Formula & System & measured & Method & Remark & Result \\
\hline
Pd2Ga on GaN(10-10) & - & - & r²SCAN & - & interfacial energy per unit area (γ$_{int}$) 1.40 J m-2 \\
Ti$_3$Ge(110)/ZnTe(110) stack & - & - & r²SCAN+rVV10 & - & shortest nearest-neighbour distance across the interface 2.65 angstrom; interface dipole Δ -0.86 eV \\
S in place of Si at the interface of GaP on Si(001) & 1.69×10¹⁴ per cm² & - & HSE06 & - & site energy w.r.t. the main interface site (substitutional, bulk-like Si) 0.34 eV; site energy when replacing a host atom in the second silicon atomic layer, with the main interface site taken as zero 0.00 eV \\
Fd-3m Ge(100) on Fd-3m Si(100), fit 2 & - & the interface of Si with Ge: conduction band offset 0.15 eV (in size, electron affinity difference from n-n heterojunction barriers, current density) & r²SCAN+rVV10 & this method missed its lab check & conduction band lineup (Ge measured from Si) 0.28 eV \\
TaRu/CdZnTe$_2$(001) interface & - & - & r²SCAN with HSE06 band edges & this method failed its lab check & Schottky barrier height for electrons 0.70 eV; Schottky barrier height for holes 0.78 eV \\
P42/nmc ZrO2(001) on Im-3m W(100) & - & - & r²SCAN+rVV10 & an idealized interface; this method failed its lab check & ion-relaxed inverse interfacial capacitance C$_i$⁻¹ -0.3 m²/F; relaxed-ion interfacial contribution to the equivalent oxide thickness -0.1 angstrom \\
R-3m CuAlO2(01-12) on R-3m RbErO2(0001) & - & - & r²SCAN+rVV10 & - & work of separation (WoS) 0.32 J m-2; shortest nearest-neighbour distance across the interface 3.07 angstrom; interface dipole Δ 1.39 eV \\
interfacial Hf_Ni in NiSi(100)/Si(111) & at a coverage of 1.3 × 10¹⁴ atoms cm⁻² & - & r²SCAN & another sort of site lies lower; the contact is strongly strained; an idealized interface; this method failed its lab check & energy for Si-site substitution in the NiSi interior with respect to the main interfacial site 0.64 eV \\
Ir(111) on YPO4(100) (zircon structure) & - & - & r²SCAN+rVV10 & - & equilibrium interfacial distance d$_0$ 2.15 angstrom \\
TiN(001) with a Pt$_3$Sn(111) overlayer & - & - & r²SCAN+rVV10 & - & interfacial cleavage energy 2.13 J m-2; metal–substrate work of adhesion W$_a$ (not exceeding 2σ_metal) 2.13 J m-2; contact angle (CA) 76 degrees; equilibrium interfacial distance d$_0$ 2.44 angstrom \\
V3Ir on Ge(111) & - & - & r²SCAN & - & interfacial energy per unit area (γ$_{int}$) 1.00 J m-2 \\
Ni2B on c-BN(110) & - & - & r²SCAN with HSE06 band edges & this method failed its lab check & Schottky barrier height for electrons 2.71 eV; Schottky barrier height for holes 3.07 eV \\
CeO$_2$(111)/BaZnOS(001) stack & - & - & r²SCAN+rVV10 with HSE06 band edges & - & valence band lineup (CeO$_2$ measured from BaZnOS) -2.39 eV; conduction band lineup (CeO$_2$ measured from BaZnOS) -2.29 eV \\
Ta(110)/Pb$_2$ZrTiO$_6$(110) [perovskite (100)] stack & - & - & r²SCAN+rVV10 & - & shortest nearest-neighbour distance across the interface 2.04 angstrom; interface dipole Δ 1.91 eV \\
Ga$_{0.625}$Al$_{0.375}$As/GaAs heterojunction (substrate: GaAs(110)) & - & - & HSE06+SOC & - & conduction band lineup (GaAs measured from Ga0.625Al0.375As) -0.294 eV; valence band lineup (Ga0.625Al0.375As measured from GaAs) -0.212 eV; calculated energy gap of Ga0.625Al0.375As 1.811 eV; calculated energy gap of GaAs 1.304 eV \\
amorphous ZrO$_2$ with a crystalline WN metal gate & - & - & r²SCAN & a learned potential made the glass & work function of the metal surface exposed by separating the interface 3.940 eV; work per unit area to separate the interface without relaxation 2.713 J m-2 \\
Pm-3m RuAl(110) on R-3m KLaS2(10-14) & - & - & r²SCAN+rVV10 & this method failed a lab check: work of separation & work of separation (WoS) 1.36 J m-2 \\
Ni(001) on AlN(11−20) (wurtzite structure) & - & - & r²SCAN+rVV10 & - & equilibrium interfacial distance d$_0$ 1.81 angstrom \\
CaF$_2$(111) with a TiN(001) overlayer & - & - & r²SCAN+rVV10 & - & equilibrium interfacial distance d$_0$ 2.13 angstrom \\
NiS(11-20)/Ba$_2$ZnN$_2$(001) stack & - & - & r²SCAN+rVV10 & this method failed a lab check: work of separation & work of separation (WoS) 1.18 J m-2 \\
In$_{0.4375}$Ga$_{0.5625}$P$_{0.875}$Sb$_{0.125}$/Al$_{0.375}$Ga$_{0.625}$As$_{0.625}$P$_{0.375}$ heterojunction (substrate: GaAs(001)) & - & - & HSE06+SOC & - & conduction band lineup (Al$_{0.375}$Ga$_{0.625}$As$_{0.625}$P$_{0.375}$ measured from In$_{0.4375}$Ga$_{0.5625}$P$_{0.875}$Sb$_{0.125}$) 0.124 eV; valence band lineup (In$_{0.4375}$Ga$_{0.5625}$P$_{0.875}$Sb$_{0.125}$ measured from Al$_{0.375}$Ga$_{0.625}$As$_{0.625}$P$_{0.375}$) 0.269 eV; calculated energy gap of In$_{0.4375}$Ga$_{0.5625}$P$_{0.875}$Sb$_{0.125}$ 1.486 eV; calculated energy gap of Al$_{0.375}$Ga$_{0.625}$As$_{0.625}$P$_{0.375}$ 1.879 eV \\
Pmn21 AgCd2GaS4(110) on P-3m1 ZrS2(0001) & - & - & r²SCAN+rVV10 & - & work of separation (WoS) 0.23 J m-2; shortest nearest-neighbour distance across the interface 2.82 angstrom; interface dipole Δ 0.14 eV \\
Pb(100)/monolayer WSe$_2$ & - & - & r²SCAN+rVV10 with HSE06 band edges & this method failed a lab check: a barrier's change between two contacts, against spectra & Schottky barrier height for electrons 0.649 eV; Schottky barrier height for holes 1.10 eV \\
YF$_3$(010)/Te(10-10) stack & - & - & r²SCAN+rVV10 with HSE06 band edges & - & valence band lineup (YF$_3$ measured from Te) -6.15 eV; conduction band lineup (YF$_3$ measured from Te) 3.76 eV \\